Formula; Symmetry; Functional; Distance between the nearest hydrogen and carbon atoms [angstrom]; Distance between the nearest nitrogen and carbon atoms [angstrom]; Distance between the nearest nitrogen and scandium atoms [angstrom]; Distance between the nearest scandium and chlorine atoms [angstrom]
monoclinic C6H15Cl3N3Sc; P2_1/m, No. 11; r²SCAN+rVV10; 1.09; 1.46; 2.33; 2.38